Calculated properties

DFT-PBEsol predicts that TiWO5 in Pmc21 has a lattice constant a of 3.381 Å, a lattice constant b of 11.71 Å, a lattice constant c of 5.615 Å, a density of 4.656 g/cm³, a mean distance to the nearest neighbour of 1.791 Å and a shortest distance from O to its first shell of neighbours of 1.722 Å.